Relaxed structures from a DFT study of Cr on Zn's site in ZnS (F-43m)

They can include metastable forms and reference structures, such as a clean host or a free molecule. Learned potentials proposed many of the starting structures, and made any amorphous part.

A periodic cell (CrS108Zn107, charge -1, net moment 5 μB), relaxed in HSE06:
216
Lattice="0 16.1704 0 -16.1704 0 0 0 0 16.1704" pbc="T T T"
Zn -10.795 0 0
Zn -5.375 0 0
Cr -0.001 -0.001 0.001
Zn -13.48 2.691 0.02
Zn -8.085 2.692 0
Zn -10.774 5.397 0
Zn -5.397 5.397 0
Zn 0 5.375 0
Zn -13.478 8.085 0
Zn -8.085 8.085 0
Zn -2.692 8.085 0
Zn -10.774 10.774 0
Zn -5.397 10.774 0
Zn 0 10.795 0
Zn -8.085 13.478 0
Zn -2.691 13.479 0.019
S -9.434 1.347 1.347
S -4.041 1.351 1.35
S -6.74 4.044 1.349
S -12.109 4.061 1.349
S -14.823 6.736 1.347
S -4.044 6.74 1.349
S -12.126 9.431 1.349
S -1.347 9.435 1.347
S -9.43 12.126 1.349
S -4.061 12.109 1.348
S -6.736 14.823 1.347
S -14.769 1.402 1.401
S -1.35 4.041 1.35
S -9.428 6.743 1.35
S -6.743 9.428 1.35
S -14.82 12.13 1.35
S -12.129 14.82 1.35
S -1.402 14.768 1.403
Zn -13.48 0.02 2.69
Zn -8.085 0 2.692
Zn -16.151 2.691 2.69
Zn -10.786 2.696 2.696
Zn -5.385 2.69 2.69
Zn -13.475 5.385 2.696
Zn -8.085 5.389 2.696
Zn -2.69 5.385 2.69
Zn -10.781 8.085 2.696
Zn -5.389 8.085 2.696
Zn 0 8.085 2.692
Zn -13.48 10.786 2.69
Zn -8.085 10.781 2.696
Zn -2.696 10.786 2.696
Zn -10.786 13.48 2.69
Zn -5.385 13.475 2.696
Zn -0.02 13.479 2.691
Zn -2.691 16.151 2.691
S -6.74 1.35 4.044
S -1.35 1.35 4.041
S -9.431 4.045 4.045
S -4.043 4.044 4.043
S -12.125 6.74 4.045
S -6.738 6.738 4.044
S -1.349 6.74 4.044
S -14.821 9.431 4.044
S -9.432 9.433 4.044
S -4.045 9.431 4.045
S -12.127 12.127 4.043
S -6.739 12.126 4.045
S -14.82 14.82 4.041
S -9.43 14.821 4.044
S -12.109 1.349 4.061
S -14.822 4.061 4.061
S -1.349 12.109 4.061
S -4.061 14.822 4.061
Zn -10.774 0 5.397
Zn -5.397 0 5.397
Zn 0 0 5.375
Zn -13.475 2.696 5.385
Zn -8.085 2.696 5.389
Zn -2.69 2.69 5.385
Zn -10.781 5.39 5.39
Zn -5.389 5.388 5.388
Zn 0 5.397 5.397
Zn -13.474 8.085 5.389
Zn -8.085 8.085 5.39
Zn -2.696 8.085 5.389
Zn -10.782 10.782 5.388
Zn -5.39 10.781 5.39
Zn 0 10.774 5.397
Zn -13.48 13.48 5.385
Zn -8.085 13.474 5.389
Zn -2.696 13.475 5.385
S -14.823 1.347 6.736
S -4.044 1.35 6.74
S -9.428 1.35 6.743
S -12.125 4.045 6.739
S -6.738 4.044 6.738
S -1.349 4.044 6.74
S -14.82 6.743 6.742
S -9.432 6.738 6.738
S -4.044 6.738 6.738
S -12.126 9.433 6.738
S -6.738 9.432 6.738
S -1.35 9.428 6.743
S -14.821 12.126 6.74
S -9.432 12.126 6.738
S -4.045 12.126 6.739
S -12.126 14.821 6.74
S -6.743 14.82 6.743
S -1.347 14.823 6.736
Zn -13.478 0 8.085
Zn -8.085 0 8.085
Zn -2.692 0 8.085
Zn -10.781 2.696 8.085
Zn -5.389 2.696 8.085
Zn 0 2.692 8.085
Zn -13.474 5.389 8.085
Zn -8.085 5.39 8.085
Zn -2.696 5.389 8.085
Zn -10.781 8.085 8.085
Zn -5.39 8.085 8.085
Zn 0 8.085 8.085
Zn -13.474 10.781 8.085
Zn -8.085 10.78 8.085
Zn -2.696 10.781 8.085
Zn -10.781 13.474 8.085
Zn -5.389 13.474 8.085
Zn 0 13.478 8.085
S -12.126 1.35 9.43
S -1.347 1.347 9.434
S -6.743 1.35 9.428
S -14.821 4.044 9.43
S -9.432 4.044 9.432
S -4.045 4.045 9.431
S -12.126 6.738 9.432
S -6.738 6.738 9.432
S -1.35 6.743 9.428
S -14.82 9.428 9.428
S -9.432 9.432 9.432
S -4.044 9.433 9.432
S -12.125 12.125 9.431
S -6.738 12.126 9.432
S -1.349 12.126 9.43
S -14.823 14.823 9.434
S -9.428 14.82 9.428
S -4.044 14.821 9.43
Zn -10.774 0 10.774
Zn -5.397 0 10.774
Zn 0 0 10.795
Zn -13.48 2.69 10.786
Zn -8.085 2.696 10.781
Zn -2.696 2.696 10.786
Zn -10.782 5.388 10.782
Zn -5.39 5.39 10.781
Zn 0 5.397 10.774
Zn -13.474 8.085 10.781
Zn -8.085 8.085 10.78
Zn -2.696 8.085 10.781
Zn -10.781 10.781 10.781
Zn -5.389 10.782 10.782
Zn 0 10.774 10.774
Zn -13.475 13.475 10.786
Zn -8.085 13.474 10.781
Zn -2.69 13.48 10.786
S -9.43 1.35 12.126
S -4.061 1.349 12.109
S -14.82 1.35 12.129
S -12.127 4.044 12.127
S -6.74 4.045 12.125
S -1.349 4.061 12.109
S -14.821 6.74 12.126
S -9.432 6.738 12.126
S -4.045 6.74 12.125
S -12.125 9.431 12.125
S -6.738 9.433 12.126
S -1.349 9.431 12.126
S -14.822 12.109 12.109
S -9.431 12.125 12.125
S -4.043 12.127 12.127
S -12.109 14.822 12.109
S -6.74 14.821 12.126
S -1.35 14.82 12.129
Zn -8.085 0 13.478
Zn -2.691 0.02 13.48
Zn -10.786 2.69 13.48
Zn -5.385 2.696 13.475
Zn -0.02 2.691 13.479
Zn -13.48 5.385 13.48
Zn -8.085 5.389 13.474
Zn -2.696 5.385 13.475
Zn -10.781 8.085 13.474
Zn -5.389 8.085 13.474
Zn 0 8.085 13.478
Zn -13.475 10.785 13.475
Zn -8.085 10.781 13.474
Zn -2.69 10.786 13.48
Zn -16.151 13.48 13.48
Zn -10.786 13.475 13.475
Zn -5.385 13.48 13.48
Zn -13.48 16.151 13.48
S -6.736 1.347 14.823
S -12.129 1.35 14.82
S -1.402 1.402 14.768
S -14.82 4.041 14.82
S -9.43 4.044 14.821
S -4.061 4.061 14.821
S -12.126 6.74 14.821
S -6.743 6.743 14.82
S -1.347 6.736 14.823
S -14.823 9.435 14.823
S -9.428 9.428 14.82
S -4.044 9.431 14.821
S -12.109 12.109 14.822
S -6.74 12.126 14.821
S -1.35 12.13 14.82
S -14.768 14.769 14.768
S -9.434 14.823 14.823
S -4.041 14.82 14.82
Zn -2.691 2.691 16.15
Zn -13.48 13.48 16.151

A periodic cell (CrS108Zn107, net moment 4 μB), relaxed in HSE06:
216
Lattice="0 16.1704 0 -16.1704 0 0 0 0 16.1704" pbc="T T T"
Zn -10.771 0 0
Zn -5.399 0 0
Cr 0 0 0
Zn -8.085 2.699 0
Zn -2.75 2.749 0.024
Zn -5.408 5.408 0.007
Zn 0 5.399 0
Zn -13.472 8.085 0
Zn -8.085 8.085 0
Zn -2.699 8.085 0
Zn -10.763 10.762 0.007
Zn 0 10.771 0
Zn -13.421 13.42 0.024
Zn -8.085 13.472 0
S -9.429 1.35 1.35
S -14.76 1.41 1.312
S -14.821 6.742 1.35
S -1.35 9.429 1.35
S -6.741 14.821 1.35
S -1.412 14.758 1.318
S -4.06 1.352 1.352
S -6.742 4.047 1.352
S -12.099 4.071 1.353
S -1.353 4.06 1.351
S -9.426 6.744 1.354
S -4.046 6.742 1.352
S -12.124 9.428 1.352
S -6.745 9.426 1.354
S -14.818 12.11 1.352
S -9.428 12.124 1.352
S -4.072 12.098 1.353
S -12.11 14.818 1.351
Zn -13.468 0.012 2.671
Zn -8.085 0 2.699
Zn -16.158 2.702 2.671
Zn -10.775 2.698 2.697
Zn -5.401 2.698 2.705
Zn -13.472 5.395 2.697
Zn -8.087 5.391 2.703
Zn -2.698 5.4 2.705
Zn -10.779 8.084 2.703
Zn -5.392 8.086 2.703
Zn 0 8.085 2.699
Zn -13.473 10.77 2.705
Zn -8.084 10.779 2.703
Zn -2.699 10.774 2.698
Zn -10.77 13.473 2.705
Zn -5.396 13.472 2.698
Zn -0.014 13.466 2.673
Zn -2.704 16.157 2.673
S -12.127 1.349 4.039
S -1.341 1.341 4.008
S -14.822 4.044 4.039
S -4.042 4.042 4.044
S -6.737 6.737 4.049
S -9.433 9.433 4.049
S -12.128 12.128 4.044
S -1.349 12.125 4.04
S -14.829 14.829 4.008
S -4.045 14.821 4.04
S -6.742 1.347 4.051
S -9.432 4.043 4.05
S -12.127 6.739 4.05
S -1.347 6.742 4.051
S -14.824 9.429 4.051
S -4.044 9.431 4.05
S -6.739 12.127 4.05
S -9.429 14.824 4.051
Zn -10.784 0.001 5.391
Zn -5.388 -0.001 5.392
Zn 0 0 5.371
Zn -13.477 2.693 5.387
Zn -8.088 2.694 5.398
Zn -2.685 2.685 5.373
Zn -10.782 5.388 5.396
Zn -5.388 5.388 5.394
Zn 0.001 5.387 5.391
Zn -13.476 8.082 5.398
Zn -8.085 8.085 5.395
Zn -2.694 8.088 5.398
Zn -10.782 10.782 5.394
Zn -5.388 10.782 5.396
Zn -0.001 10.783 5.392
Zn -13.486 13.486 5.373
Zn -8.083 13.476 5.398
Zn -2.694 13.477 5.387
S -14.827 1.343 6.73
S -9.438 1.347 6.742
S -4.033 1.346 6.732
S -12.132 4.038 6.739
S -6.736 4.041 6.74
S -1.346 4.033 6.732
S -14.824 6.733 6.742
S -9.434 6.737 6.74
S -4.041 6.736 6.741
S -12.13 9.435 6.74
S -6.737 9.433 6.74
S -1.347 9.437 6.743
S -14.825 12.138 6.732
S -9.435 12.13 6.741
S -4.039 12.132 6.74
S -12.138 14.825 6.732
S -6.733 14.824 6.743
S -1.343 14.827 6.73
Zn -13.482 0 8.085
Zn -8.085 0 8.085
Zn -2.688 0 8.085
Zn -10.788 2.692 8.09
Zn -5.383 2.692 8.08
Zn 0 2.688 8.085
Zn -13.479 5.382 8.09
Zn -8.085 5.388 8.085
Zn -2.692 5.383 8.08
Zn -10.782 8.085 8.085
Zn -5.388 8.085 8.085
Zn 0 8.085 8.085
Zn -13.479 10.788 8.08
Zn -8.085 10.782 8.085
Zn -2.692 10.788 8.091
Zn -10.788 13.479 8.08
Zn -5.383 13.479 8.091
Zn 0 13.482 8.085
S -12.138 1.346 9.439
S -6.733 1.347 9.428
S -1.343 1.343 9.441
S -14.825 4.033 9.439
S -9.435 4.041 9.43
S -4.039 4.039 9.431
S -12.13 6.736 9.43
S -6.737 6.737 9.43
S -1.347 6.733 9.428
S -14.824 9.438 9.428
S -9.433 9.433 9.43
S -4.041 9.435 9.43
S -12.132 12.132 9.431
S -6.736 12.13 9.43
S -1.346 12.138 9.439
S -14.827 14.827 9.441
S -9.437 14.824 9.428
S -4.033 14.825 9.439
Zn -10.783 -0.001 10.779
Zn -5.387 0.001 10.78
Zn 0 0 10.8
Zn -13.486 2.685 10.798
Zn -8.082 2.694 10.773
Zn -2.693 2.694 10.784
Zn -10.782 5.388 10.776
Zn -5.388 5.388 10.775
Zn -0.001 5.387 10.779
Zn -13.476 8.088 10.773
Zn -8.085 8.085 10.776
Zn -2.694 8.083 10.773
Zn -10.782 10.782 10.775
Zn -5.388 10.782 10.777
Zn 0.001 10.783 10.78
Zn -13.477 13.477 10.784
Zn -8.088 13.476 10.773
Zn -2.685 13.486 10.798
S -9.429 1.347 12.12
S -4.044 1.349 12.131
S -12.128 4.042 12.127
S -6.739 4.043 12.12
S -1.349 4.045 12.131
S -14.824 6.742 12.12
S -9.433 6.737 12.121
S -4.043 6.739 12.12
S -12.127 9.432 12.12
S -6.737 9.434 12.121
S -1.347 9.429 12.12
S -14.821 12.126 12.131
S -9.431 12.127 12.12
S -4.042 12.128 12.127
S -12.125 14.821 12.131
S -6.741 14.824 12.12
S -14.829 1.341 12.162
S -1.341 14.83 12.163
Zn -8.085 0 13.472
Zn -2.703 0.014 13.5
Zn -10.77 2.698 13.466
Zn -5.396 2.698 13.473
Zn -0.013 2.704 13.498
Zn -13.472 5.401 13.466
Zn -8.084 5.392 13.468
Zn -2.698 5.396 13.473
Zn -10.779 8.086 13.468
Zn -5.392 8.084 13.468
Zn 0 8.085 13.472
Zn -13.472 10.775 13.473
Zn -8.086 10.779 13.468
Zn -2.698 10.77 13.467
Zn -16.157 13.467 13.5
Zn -10.775 13.472 13.473
Zn -5.4 13.473 13.467
Zn -13.466 16.158 13.498
S -6.741 1.35 14.821
S -12.11 1.353 14.819
S -9.428 4.047 14.819
S -14.818 4.061 14.819
S -4.072 4.072 14.817
S -12.124 6.743 14.819
S -6.744 6.745 14.817
S -1.35 6.742 14.821
S -14.821 9.429 14.821
S -9.426 9.426 14.817
S -4.046 9.428 14.819
S -12.099 12.099 14.817
S -6.742 12.124 14.819
S -1.352 12.111 14.819
S -9.429 14.821 14.821
S -4.06 14.818 14.819
S -1.41 1.413 14.856
S -14.758 14.76 14.856
Zn -13.421 2.75 16.145
Zn -2.75 13.421 16.148
Zn -10.763 5.408 16.164
Zn -5.408 10.762 16.164

A periodic cell (CrS108Zn107, charge +1, net moment 3 μB), relaxed in HSE06:
216
Lattice="0 16.1704 0 -16.1704 0 0 0 0 16.1704" pbc="T T T"
Zn -2.707 2.706 0.037
Zn -5.386 5.385 -0.001
Zn -10.785 10.784 0
Zn -0.006 10.757 -0.001
Zn -13.465 13.464 0.037
Zn -5.413 16.164 -0.001
Cr -0.002 -0.001 0.123
S -4.052 1.339 1.343
S -14.766 1.404 1.283
S -9.426 1.351 1.35
S -6.735 4.042 1.346
S -1.34 4.052 1.343
S -14.819 6.743 1.35
S -4.043 6.735 1.346
S -12.128 9.435 1.346
S -1.352 9.426 1.35
S -14.831 12.118 1.343
S -9.435 12.127 1.346
S -12.118 14.83 1.343
S -6.744 14.818 1.35
S -1.407 14.762 1.291
S -12.098 4.071 1.357
S -9.425 6.745 1.352
S -6.746 9.424 1.352
S -4.073 12.097 1.358
Zn -8.085 -0.001 2.7
Zn -2.727 0.005 2.704
Zn -10.764 2.702 2.698
Zn -5.399 2.699 2.701
Zn -0.008 2.724 2.701
Zn -13.468 5.406 2.698
Zn -8.081 5.392 2.698
Zn -2.7 5.399 2.701
Zn -10.778 8.088 2.698
Zn -5.393 8.08 2.698
Zn 0 8.085 2.7
Zn -13.471 10.77 2.702
Zn -8.09 10.777 2.698
Zn -2.703 10.763 2.699
Zn -16.164 13.442 2.704
Zn -10.771 13.47 2.701
Zn -5.407 13.467 2.698
Zn -13.445 16.162 2.702
S -6.736 1.345 4.044
S -1.337 1.336 4.014
S -12.13 1.356 4.035
S -14.814 4.04 4.035
S -9.427 4.044 4.049
S -4.039 4.038 4.038
S -12.125 6.743 4.049
S -6.735 6.734 4.048
S -1.345 6.735 4.044
S -14.825 9.434 4.044
S -9.435 9.434 4.048
S -4.045 9.425 4.049
S -12.132 12.131 4.038
S -6.744 12.124 4.049
S -1.357 12.127 4.037
S -14.833 14.832 4.014
S -9.434 14.825 4.044
S -4.042 14.813 4.037
Zn -10.78 0.001 5.392
Zn 0 -0.001 5.391
Zn -13.473 2.697 5.398
Zn -8.082 2.694 5.397
Zn -2.691 2.69 5.381
Zn -16.169 5.39 5.392
Zn -10.778 5.392 5.395
Zn -5.388 5.387 5.393
Zn -13.476 8.088 5.397
Zn -8.085 8.084 5.393
Zn -2.695 8.081 5.397
Zn -10.783 10.782 5.393
Zn -5.393 10.777 5.395
Zn -0.002 10.778 5.393
Zn -13.479 13.478 5.381
Zn -8.089 13.475 5.397
Zn -2.699 13.471 5.399
Zn -5.392 16.168 5.393
S -14.825 1.345 6.732
S -9.433 1.346 6.739
S -4.034 1.343 6.729
S -12.128 4.042 6.74
S -6.732 4.038 6.741
S -1.344 4.034 6.729
S -14.824 6.736 6.739
S -9.432 6.738 6.741
S -4.039 6.731 6.741
S -12.131 9.438 6.741
S -6.739 9.431 6.742
S -1.347 9.432 6.74
S -14.826 12.136 6.729
S -9.439 12.131 6.741
S -4.043 12.127 6.741
S -12.136 14.826 6.729
S -6.738 14.823 6.74
S -1.346 14.824 6.732
Zn -13.477 0 8.083
Zn -8.086 -0.001 8.092
Zn -2.694 -0.002 8.083
Zn -10.779 2.694 8.088
Zn -5.382 2.691 8.083
Zn 0.001 2.693 8.083
Zn -13.475 5.391 8.088
Zn -8.082 5.389 8.085
Zn -2.691 5.381 8.083
Zn -10.781 8.088 8.085
Zn -5.39 8.081 8.085
Zn 0 8.084 8.092
Zn -13.479 10.788 8.084
Zn -8.089 10.78 8.085
Zn -2.695 10.778 8.089
Zn -10.789 13.479 8.084
Zn -5.392 13.475 8.089
Zn -0.001 13.476 8.083
S -12.132 1.345 9.433
S -6.726 1.344 9.435
S -1.346 1.345 9.432
S -14.825 4.038 9.433
S -9.43 4.041 9.432
S -4.033 4.033 9.437
S -12.129 6.74 9.432
S -6.735 6.734 9.434
S -1.344 6.725 9.435
S -14.826 9.444 9.436
S -9.436 9.435 9.434
S -4.041 9.429 9.433
S -12.137 12.137 9.438
S -6.741 12.129 9.433
S -1.345 12.131 9.434
S -14.825 14.824 9.432
S -9.445 14.826 9.436
S -4.038 14.825 9.434
Zn -10.79 0 10.787
Zn -5.38 -0.001 10.787
Zn 0 0 10.771
Zn -13.47 2.7 10.775
Zn -8.078 2.694 10.774
Zn -2.689 2.688 10.783
Zn -10.776 5.394 10.774
Zn -5.386 5.386 10.776
Zn 0 5.38 10.786
Zn -13.476 8.092 10.774
Zn -8.085 8.085 10.776
Zn -2.695 8.077 10.774
Zn -10.784 10.784 10.777
Zn -5.395 10.775 10.774
Zn 0 10.79 10.787
Zn -13.482 13.481 10.784
Zn -8.093 13.475 10.774
Zn -2.7 13.47 10.776
S -14.825 1.345 12.131
S -9.429 1.345 12.12
S -12.125 4.045 12.123
S -6.73 4.037 12.128
S -14.825 6.741 12.12
S -9.431 6.739 12.126
S -4.038 6.729 12.128
S -12.133 9.44 12.128
S -6.739 9.431 12.126
S -1.346 9.429 12.121
S -9.441 12.133 12.128
S -4.045 12.125 12.124
S -6.741 14.824 12.121
S -1.345 14.825 12.131
S -4.02 1.34 12.152
S -1.34 4.021 12.151
S -14.83 12.15 12.153
S -12.15 14.83 12.152
Zn -13.466 0.038 13.483
Zn -8.085 -0.001 13.469
Zn -16.132 2.705 13.482
Zn -10.759 2.708 13.457
Zn -5.392 2.69 13.477
Zn -13.462 5.411 13.457
Zn -8.079 5.392 13.468
Zn -2.691 5.391 13.477
Zn -10.778 8.091 13.468
Zn -5.392 8.079 13.468
Zn 0 8.085 13.469
Zn -13.48 10.779 13.477
Zn -8.092 10.778 13.468
Zn -2.708 10.759 13.457
Zn -10.779 13.479 13.477
Zn -5.411 13.462 13.457
Zn -0.038 13.467 13.484
Zn -2.704 16.132 13.483
S -6.741 1.347 14.821
S -12.104 1.357 14.819
S -9.426 4.047 14.819
S -4.024 4.023 14.826
S -14.812 4.066 14.819
S -12.123 6.743 14.819
S -6.732 6.732 14.822
S -1.348 6.741 14.821
S -14.823 9.429 14.821
S -9.438 9.438 14.822
S -4.047 9.426 14.819
S -12.147 12.146 14.826
S -6.744 12.122 14.819
S -1.358 12.104 14.82
S -9.429 14.822 14.821
S -4.066 14.812 14.82
S -1.285 1.287 14.891
S -14.884 14.886 14.892
Zn -13.389 2.781 16.118
Zn -2.782 13.388 16.12
Zn -10.757 0.005 16.169
Zn -8.084 2.7 16.168
Zn -16.165 5.413 16.169
Zn -10.758 5.412 16.162
Zn -13.47 8.086 16.169
Zn -8.086 8.084 16.164
Zn -2.701 8.083 16.169
Zn -5.413 10.757 16.163
Zn -8.087 13.469 16.169

A periodic cell (CrS108Zn107, charge +1, net moment 3 μB), relaxed in HSE06:
216
Lattice="0 16.1704 0 -16.1704 0 0 0 0 16.1704" pbc="T T T"
Zn -2.706 2.706 0.036
Zn -5.385 5.385 -0.001
Zn -10.785 10.785 -0.001
Zn -13.465 13.464 0.036
Cr -0.001 -0.001 0.122
S -4.052 1.34 1.342
S -14.766 1.405 1.283
S -9.426 1.352 1.349
S -6.735 4.043 1.345
S -1.34 4.053 1.342
S -14.819 6.744 1.349
S -4.043 6.736 1.345
S -12.128 9.435 1.345
S -1.352 9.427 1.349
S -14.83 12.119 1.343
S -9.435 12.128 1.345
S -12.118 14.831 1.342
S -6.744 14.819 1.349
S -1.407 14.763 1.29
S -12.099 4.072 1.356
S -9.425 6.746 1.351
S -6.746 9.425 1.351
S -4.073 12.098 1.357
Zn -8.085 0 2.699
Zn -2.727 0.006 2.703
Zn -10.764 2.703 2.697
Zn -5.399 2.7 2.701
Zn -0.008 2.726 2.701
Zn -13.468 5.406 2.697
Zn -8.081 5.393 2.697
Zn -2.7 5.399 2.701
Zn -10.778 8.089 2.697
Zn -5.393 8.081 2.697
Zn 0 8.085 2.7
Zn -13.471 10.771 2.701
Zn -8.09 10.778 2.697
Zn -2.703 10.764 2.698
Zn -16.164 13.443 2.703
Zn -10.771 13.471 2.701
Zn -5.407 13.468 2.698
Zn -13.445 16.163 2.701
S -6.736 1.345 4.044
S -1.338 1.337 4.013
S -12.13 1.357 4.034
S -14.814 4.041 4.034
S -9.427 4.045 4.048
S -4.039 4.039 4.038
S -12.125 6.744 4.048
S -6.735 6.735 4.047
S -1.345 6.736 4.044
S -14.825 9.434 4.044
S -9.435 9.435 4.047
S -4.045 9.426 4.048
S -12.132 12.132 4.038
S -6.744 12.125 4.048
S -1.357 12.128 4.036
S -14.833 14.833 4.013
S -9.434 14.826 4.044
S -4.042 14.813 4.036
Zn -10.78 0.002 5.391
Zn 0 0 5.391
Zn -13.473 2.698 5.397
Zn -8.082 2.695 5.396
Zn -2.691 2.691 5.381
Zn -16.169 5.391 5.391
Zn -10.778 5.393 5.394
Zn -5.388 5.388 5.393
Zn -13.475 8.089 5.396
Zn -8.085 8.085 5.392
Zn -2.695 8.082 5.396
Zn -10.783 10.783 5.393
Zn -5.393 10.777 5.395
Zn -0.002 10.779 5.392
Zn -13.479 13.479 5.381
Zn -8.089 13.476 5.396
Zn -2.699 13.472 5.398
Zn -5.392 16.169 5.392
S -14.825 1.346 6.731
S -9.433 1.347 6.739
S -4.034 1.344 6.728
S -12.128 4.043 6.739
S -6.732 4.039 6.74
S -1.344 4.035 6.728
S -14.824 6.737 6.739
S -9.432 6.739 6.741
S -4.039 6.732 6.74
S -12.131 9.439 6.74
S -6.739 9.432 6.741
S -1.347 9.433 6.739
S -14.826 12.136 6.728
S -9.439 12.132 6.74
S -4.043 12.128 6.74
S -12.136 14.827 6.728
S -6.738 14.824 6.739
S -1.346 14.825 6.731
Zn -13.476 0.001 8.082
Zn -8.086 0 8.091
Zn -2.694 -0.001 8.082
Zn -10.779 2.695 8.087
Zn -5.382 2.692 8.083
Zn 0.001 2.694 8.082
Zn -13.475 5.392 8.087
Zn -8.082 5.39 8.084
Zn -2.691 5.382 8.083
Zn -10.781 8.089 8.084
Zn -5.39 8.082 8.084
Zn 0 8.085 8.091
Zn -13.479 10.789 8.083
Zn -8.089 10.781 8.084
Zn -2.695 10.779 8.088
Zn -10.788 13.479 8.083
Zn -5.392 13.476 8.088
Zn -0.001 13.477 8.082
S -12.132 1.346 9.433
S -6.726 1.344 9.435
S -1.346 1.346 9.431
S -14.825 4.039 9.433
S -9.43 4.042 9.432
S -4.033 4.034 9.437
S -12.129 6.741 9.432
S -6.735 6.735 9.434
S -1.344 6.726 9.435
S -14.826 9.445 9.435
S -9.436 9.436 9.434
S -4.041 9.43 9.432
S -12.137 12.137 9.437
S -6.741 12.129 9.432
S -1.345 12.132 9.433
S -14.825 14.825 9.431
S -9.444 14.827 9.435
S -4.038 14.825 9.433
Zn -10.79 0.001 10.786
Zn -5.38 0 10.786
Zn 0 0 10.77
Zn -13.47 2.701 10.774
Zn -8.078 2.695 10.773
Zn -2.689 2.689 10.783
Zn -10.776 5.395 10.773
Zn -5.386 5.386 10.776
Zn 0 5.381 10.786
Zn -13.476 8.093 10.773
Zn -8.085 8.085 10.775
Zn -2.695 8.078 10.774
Zn -10.784 10.784 10.776
Zn -5.395 10.776 10.774
Zn 0 10.79 10.786
Zn -13.482 13.482 10.783
Zn -8.092 13.476 10.774
Zn -2.7 13.471 10.775
S -14.825 1.346 12.13
S -9.429 1.346 12.12
S -12.125 4.045 12.123
S -6.73 4.038 12.127
S -14.825 6.742 12.12
S -9.431 6.739 12.126
S -4.037 6.73 12.127
S -12.133 9.441 12.127
S -6.739 9.432 12.126
S -1.346 9.429 12.12
S -9.441 12.133 12.127
S -4.045 12.126 12.123
S -6.741 14.825 12.12
S -1.345 14.826 12.13
S -4.02 1.341 12.152
S -1.34 4.021 12.151
S -14.83 12.15 12.152
S -12.15 14.83 12.151
Zn -13.466 0.038 13.481
Zn -8.085 0 13.469
Zn -16.132 2.705 13.481
Zn -10.759 2.708 13.456
Zn -5.391 2.691 13.476
Zn -13.462 5.412 13.456
Zn -8.079 5.393 13.467
Zn -2.691 5.392 13.476
Zn -10.778 8.092 13.467
Zn -5.392 8.079 13.467
Zn 0 8.086 13.469
Zn -13.48 10.779 13.476
Zn -8.091 10.778 13.467
Zn -2.708 10.76 13.457
Zn -10.779 13.48 13.476
Zn -5.411 13.463 13.457
Zn -0.038 13.467 13.482
Zn -2.703 16.133 13.483
S -6.741 1.348 14.82
S -12.104 1.358 14.818
S -9.427 4.048 14.819
S -4.024 4.024 14.825
S -14.813 4.067 14.818
S -12.123 6.744 14.819
S -6.732 6.732 14.821
S -1.347 6.742 14.82
S -14.823 9.429 14.82
S -9.438 9.439 14.821
S -4.047 9.427 14.819
S -12.147 12.147 14.825
S -6.743 12.123 14.819
S -1.357 12.105 14.819
S -9.429 14.823 14.82
S -4.065 14.813 14.819
S -1.284 1.287 14.89
S -14.884 14.886 14.89
Zn -13.39 2.781 16.117
Zn -2.781 13.389 16.12
Zn -10.757 0.006 16.168
Zn -8.084 2.701 16.168
Zn -16.165 5.413 16.168
Zn -10.758 5.412 16.162
Zn -13.47 8.087 16.168
Zn -8.085 8.085 16.163
Zn -2.701 8.084 16.168
Zn -5.412 10.758 16.162
Zn -0.006 10.757 16.168
Zn -8.087 13.47 16.168
Zn -5.413 16.165 16.168
